Calculated properties

formula  symmetry  case  functional  remark  defect formation energy at mid-gap [eV]  lowest-formation-energy charge state at midgap [e]
ordered Mg0.75Cd0.25Te  P-43m, #215  P_Te center, an ordered alloy, with the pure elements as reservoirs  rev-vdW-DF2 with HSE06 band edges  not checked against measurements  1.17  -1
ferroelectric lithium niobate  R3c, #161  Ag_Li center, with the pure elements as reservoirs  rev-vdW-DF2 with HSE06 band edges  not checked against measurements  4.25  0.00